formula & symmetry & case & functional & remark & result \\
\hline
Ta2CrMn2Re & C2/m & - & GGA-PBEsol & - & bulk modulus B 263 GPa \\
HgPb$_4$TeSe$_4$ & I4/m, no. 87 & - & GFN1-xTB (tight binding) & without LO-TO splitting & maximum zone-center phonon frequency (no LO-TO splitting) 175 cm-1 \\
CuYSrSe$_3$ & Cmcm, no. 63 & - & LDA & doubtful: it includes the strain energy of another functional's geometry & E$_{form}$ -1.59 eV/atom \\
Ga3NP2 & Imm2 & +0.8% biaxial strain in the (001) plane & MS-PBEl & - & volume 17.3 Å3/atom \\
KHO & Cmc2$_1$, no. 36 & - & SOGGA11-X & - & calculated electronic band gap 7.43 eV \\
MoNb$_6$ & C2/m, no. 12 & - & optB86b-vdW & - & DOS within ~0.2 eV of E$_F$ 1.244 states/eV per atom \\
IrNaF$_6$ & R$\bar{3}$, no. 148 & ε_[1$\bar{1}$00] = +1.5%, uniaxial & HSE06 & - & maximum local spin moment 1.400 μ_B \\
PtSi$_4$C$_4$Sn & P3m1, no. 156 & - & GGA-PBEsol & - & softest optical mode frequency at q = 0 (negative if unstable) 49.53 cm-1 \\
Al$_5$Co & P4/mmm, no. 123 & - & GGA-PBEsol & - & basal-plane ρλ 8.702 10⁻¹⁶ Ω m²; c-axis resistivity–mean free path product 12.38 10⁻¹⁶ Ω m²; polycrystalline Poisson's ratio ν (Hill average) 0.287; polycrystalline longitudinal elastic wave velocity v$_l$ 6.813 km s⁻¹; aggregate shear-wave velocity V$_S$ 3.725 km s⁻¹; Debye temperature Θ$_D$ from the average sound velocity 506.3 K \\
PtMo & P4/mmm, no. 123 & - & GGA-PBEsol & - & electron-phonon resistivity at 300 K 23.3 micro-ohm cm \\
CaSr$_3$K$_2$Rb$_2$P$_4$ & Fmm2, no. 42 & - & MACE-MPA-0+D3(BJ) (machine-learned potential) & - & arithmetic mean of the Voigt and Reuss shear moduli 9.97 GPa; isotropic Young's modulus in the Voigt–Reuss–Hill (VRH) scheme 26.37 GPa; polycrystalline Poisson's ratio ν (Hill average) 0.323; polycrystalline longitudinal elastic wave velocity v$_l$ 3.685 km s⁻¹; aggregate shear-wave velocity V$_S$ 1.886 km s⁻¹; Debye temperature Θ$_D$ from the average sound velocity 195.4 K \\
CuIr$_7$ & Fm$\bar{3}$m, no. 225 & - & OFR2 & doubtful & DOS within ~0.2 eV of E$_F$ 1.355 states/eV per atom \\